Simulation summary

Formula; Symmetry; Case; Method; Result
Ni4In3Bi3; Pm; substitutional Mn on the Ni site (site 3 of 4), 25% Mn doping; PBEsol; "density of states N(E) averaged over approximately E_F ± 0.4 eV 0.638 states/eV per atom; spin polarization P close to the Fermi level -14.98 %; total magnetic moment per cell 3.533 Bohr magnetons; maximum local spin moment 3.298 Bohr magnetons"
MgNi5; -; film, in (010) orientation,, ~11 Å thick; HSE06; "density of states N(E) averaged over approximately E_F ± 0.2 eV 0.185 states/eV per atom; spin polarization P close to the Fermi level 5.72 %; maximum local spin moment 1.004 Bohr magnetons"